Compound & Theory & ε(0) \\
\hline
wurtz-stannite Li$_{2}$CdSnS$_{4}$ & DFT (PBEsol) & 8.0 \\